CrLi₂O₈P₂ (space group No. 9); r2SCAN+U; Cr 3d orbital occupancy per atom 3.9; DOS-weighted average of E − E_VBM over occupied Cr 3d states -3.42 eV; P 3p orbital occupancy per atom 1.0; DOS-weighted average of E − E_VBM over occupied P 3p states -5.50 eV; O 2p orbital occupancy per atom 5.0; DOS-weighted average of E − E_VBM over occupied O 2p states -3.30 eV
HfIr₆Y₅ (space group No. 65); r2SCAN; Y 4d orbital occupancy per atom 2.1; occupied Y 4d band centre relative to EF -3.06 eV; Hf 5d orbital occupancy per atom 2.8; occupied Hf 5d band centre relative to EF -3.30 eV; Ir 5d orbital occupancy per atom 8.1; occupied Ir 5d band centre relative to EF -2.80 eV
Ce₃K₄S₈Sc (space group No. 166); r2SCAN+rVV10; S 3p orbital occupancy per atom 4.9; DOS-weighted average of E − E_VBM over occupied S 3p states -3.21 eV
Ti2CrFeIr2Al2 (space group P-4m2); r2SCAN; Ti 3d orbital occupancy per atom 2.9; occupied Ti 3d band centre relative to EF -2.69 eV; Cr 3d orbital occupancy per atom 5.1; occupied Cr 3d band centre relative to EF -2.67 eV; Fe 3d orbital occupancy per atom 7.0; occupied Fe 3d band centre relative to EF -1.65 eV
SbTiY (space group No. 129); r2SCAN; Y 4d orbital occupancy per atom 2.3; occupied Y 4d band centre relative to EF -1.90 eV; Ti 3d orbital occupancy per atom 2.9; occupied Ti 3d band centre relative to EF -1.50 eV; Sb 5s orbital occupancy per atom 1.5; occupied Sb 5s band centre relative to EF -10.17 eV
Fe₂MnRh (space group No. 119); r2SCAN; Mn 3d orbital occupancy per atom 5.5; occupied Mn 3d band centre relative to EF -3.37 eV; Fe 3d orbital occupancy per atom 6.7; occupied Fe 3d band centre relative to EF -2.96 eV; Rh 4d orbital occupancy per atom 8.4; occupied Rh 4d band centre relative to EF -3.11 eV
MnPdCuAu (space group I-4m2); r2SCAN; Au 5d orbital occupancy per atom 9.7; occupied Au 5d band centre relative to EF -5.45 eV
BNaO₅U (space group No. 57); r2SCAN; O 2p orbital occupancy per atom 4.6; DOS-weighted average of E − E_VBM over occupied O 2p states -2.52 eV
FeNiPdPt (space group No. 119); r2SCAN; Fe 3d orbital occupancy per atom 6.4; occupied Fe 3d band centre relative to EF -3.74 eV; Ni 3d orbital occupancy per atom 8.8; occupied Ni 3d band centre relative to EF -1.90 eV; Pd 4d orbital occupancy per atom 9.3; occupied Pd 4d band centre relative to EF -3.53 eV
Sb(HF2)F4 (space group C2/m); r2SCAN+rVV10; Sb 5s orbital occupancy per atom 0.6; DOS-weighted average of E − E_VBM over occupied Sb 5s states -7.23 eV; Sb 5p orbital occupancy per atom 0.8; DOS-weighted average of E − E_VBM over occupied Sb 5p states -3.90 eV; H 1s orbital occupancy per atom 0.3; DOS-weighted average of E − E_VBM over occupied H 1s states -7.31 eV
C8H30N4O12P4 (space group P-1); r2SCAN+rVV10; O 2p orbital occupancy per atom 5.0; DOS-weighted average of E − E_VBM over occupied O 2p states -2.59 eV; N 2p orbital occupancy per atom 4.0; DOS-weighted average of E − E_VBM over occupied N 2p states -6.74 eV
LaSb₃Y₂ (space group No. 71); r2SCAN+rVV10; La 5d orbital occupancy per atom 2.0; La 4f orbital occupancy per atom 0.2; occupied La 4f band centre relative to EF -1.38 eV; Y 4d orbital occupancy per atom 1.9; Sb 5s orbital occupancy per atom 1.5; occupied Sb 5s band centre relative to EF -8.86 eV
Cu₂Na₂O₁₁Si₄ (space group No. 2); r2SCAN+U; Cu 3d orbital occupancy per atom 9.2; DOS-weighted average of E − E_VBM over occupied Cu 3d states -3.00 eV; Si 3p orbital occupancy per atom 0.9; DOS-weighted average of E − E_VBM over occupied Si 3p states -4.88 eV; O 2p orbital occupancy per atom 5.2; DOS-weighted average of E − E_VBM over occupied O 2p states -3.07 eV
Co₃InSc₄ (space group No. 123); r2SCAN; In 5p orbital occupancy per atom 2.5; occupied In 5p band centre relative to EF -2.56 eV
LaPdSb (space group No. 216); r2SCAN+rVV10; Sb 5s orbital occupancy per atom 1.5; DOS-weighted average of E − E_VBM over occupied Sb 5s states -9.31 eV; Sb 5p orbital occupancy per atom 3.7; DOS-weighted average of E − E_VBM over occupied Sb 5p states -2.44 eV
Ba2EuPaO6 (space group P21/c); r2SCAN; Pa 6d orbital occupancy per atom 1.8; DOS-weighted average of E − E_VBM over occupied Pa 6d states -3.15 eV; Pa 5f orbital occupancy per atom 1.5; DOS-weighted average of E − E_VBM over occupied Pa 5f states -2.00 eV; O 2p orbital occupancy per atom 4.9; DOS-weighted average of E − E_VBM over occupied O 2p states -2.15 eV
AsF₄Tl (space group No. 5); r2SCAN; As 4p orbital occupancy per atom 1.4; DOS-weighted average of E − E_VBM over occupied As 4p states -4.13 eV; F 2p orbital occupancy per atom 5.6; DOS-weighted average of E − E_VBM over occupied F 2p states -3.38 eV
Ca3Pd8Pt (space group R-3m); r2SCAN; Pd 4d orbital occupancy per atom 9.4; occupied Pd 4d band centre relative to EF -2.64 eV; Pt 5d orbital occupancy per atom 9.2; occupied Pt 5d band centre relative to EF -3.09 eV
Ba₃BiO₉Ru₂ (space group No. 164); r2SCAN; Ru 4d orbital occupancy per atom 5.7; occupied Ru 4d band centre relative to EF -4.25 eV; O 2p orbital occupancy per atom 5.0; occupied O 2p band centre relative to EF -3.67 eV
Ca₂Ga₄PdZn₃ (space group No. 115); r2SCAN; Ga 4p orbital occupancy per atom 2.9; occupied Ga 4p band centre relative to EF -2.74 eV
Y5RhPt2 (space group Pbam); r2SCAN; Y 4d orbital occupancy per atom 2.0; occupied Y 4d band centre relative to EF -2.31 eV; Rh 4d orbital occupancy per atom 8.4; occupied Rh 4d band centre relative to EF -3.02 eV; Pt 5d orbital occupancy per atom 9.0; occupied Pt 5d band centre relative to EF -3.57 eV
Li2FeIn(P2O7)2 (space group P1); r2SCAN+U; Fe 3d orbital occupancy per atom 5.6; DOS-weighted average of E − E_VBM over occupied Fe 3d states -5.59 eV; In 5s orbital occupancy per atom 0.5; DOS-weighted average of E − E_VBM over occupied In 5s states -6.24 eV; In 5p orbital occupancy per atom 0.7; DOS-weighted average of E − E_VBM over occupied In 5p states -4.66 eV
AsBa₂GaN (space group No. 11); r2SCAN+rVV10; Ba 5p orbital occupancy per atom 5.9; occupied Ba 5p band centre relative to EF -13.70 eV; Ga 4s orbital occupancy per atom 1.1; occupied Ga 4s band centre relative to EF -7.58 eV; Ga 4p orbital occupancy per atom 1.9; occupied Ga 4p band centre relative to EF -3.39 eV
RbAlW2O8 (space group P-3m1); r2SCAN; Rb 4p orbital occupancy per atom 6.0; DOS-weighted average of E − E_VBM over occupied Rb 4p states -7.99 eV; Al 3p orbital occupancy per atom 0.6; DOS-weighted average of E − E_VBM over occupied Al 3p states -4.50 eV; W 5d orbital occupancy per atom 3.2; DOS-weighted average of E − E_VBM over occupied W 5d states -3.54 eV